PBE0-D3(BJ) run on gaseous ZrI (remark: spin-orbit coupling is treated only roughly) finished: r(Zr-I) between the central atom and the ligand = 2.719 Å, intrinsic atomic orbital partial charge on the central zirconium = 0.37 e, Bader charge of the central Zr atom = 0.63 e
ωB97X-D3(BJ) run on gas-phase proton-transfer reaction ZrCl4 + HI → ZrCl3I + HCl finished: interatomic distance R(Zr-I) of the newly created bond in the first product = 2.65 Å, Mayer bond order of the new Zr-I bond in the first product = 1.19, q_Zr (Hirshfeld, product 1) = 0.56 e, H-Cl distance (new bond, second product) = 1.28 Å, Mayer bond order (MBO) of the newly formed H–Cl bond in the second product = 0.99